Simulation summary

Task: estimate the HSE06 on r²SCAN geometries result for an O atom (bonded to 3 In and 1 Zn; 3.07 Å from the defect) at interstitial H (charge -1; as H on metal; nearest metals Zn at 1.7 Å, In at 2.0 Å, In at 2.8 Å, In at 3.0 Å and Zn at 3.1 Å) in amorphous indium gallium zinc oxide with an atomic ratio of In:Ga:Zn = 5:1:6 (remark: such values missed their lab check; a learned potential made the glass; usually not the lowest form at this charge).
Answer: ¹⁷O quadrupole coupling C_Q (eQV_zz/h) 1.44 MHz